DFT (r2SCAN) run on monoclinic Na2PrHoS4 (P2/m) finished: effective hole mass along a direction tilted 4° from the normal to the b–c plane = 1.3 m_0, hole eff. mass (b direction) = 1.3 m_0, mh at 4° to [001] = 1.4 m_0
DFT (r2SCAN) run on cubic ordered Hf0.5Ti0.5Ru (Fm-3m) finished: average Bader charge of Hf = 1.56 e, average Bader charge of Ti = 1.45 e, average Bader charge of Ru = -1.51 e
DFT (r2SCAN) run on SrMgZn (P21/c) finished: EFG tensor eigenvalue Vzz for Sr = -3.22 ×10²¹ V/m², η of the EFG at Sr = 0.76, unsigned quadrupole coupling constant (QCC) of Sr = 23.7 MHz, highest nuclear quadrupole resonance frequency of strontium = 3.76 MHz, EFG tensor eigenvalue Vzz for Mg = -1.11 ×10²¹ V/m², η of the EFG at Mg = 0.86
DFT (r2SCAN) run on ScHf2CuAu2Zn3 (Amm2) finished: bulk modulus B = 129 GPa
DFT (r2SCAN) run on monoclinic Rb2Sb2OF10 (P21/c) finished: distance to the convex hull = 0.0 meV/atom, cohesive energy of the solid = 3.91 eV atom⁻¹, density = 4.09 g/cc, formation energy with SOC = -2.691 eV atom⁻¹
r2SCAN+U shifted to the HSE06 gap run on orthorhombic LiCuMnO4 (Imma) finished: computed optical absorption onset relative to Eg = 0.29 eV, photon energy hν at the 10 per micron onset of direct absorption = 2.86 eV, optical absorption coefficient for vertical transitions at a wavelength of 589 nm = 0.00 per μm, η_max of an ideal 0.5 μm thick solar cell (direct transitions only) = 13.7 %
DFT (r2SCAN) run on TiMn2Rh3 (P4/mmm) finished: unsigned quadrupole coupling constant (QCC) of Mn = 1.46 MHz, highest nuclear quadrupole resonance frequency of manganese = 0.438 MHz
r2SCAN+rVV10 run on C6H11ClNO2Rh (P-1) finished: distance to the convex hull = 163 meV/atom, cohesive energy of the solid = 4.44 eV atom⁻¹, density = 1.94 g/cc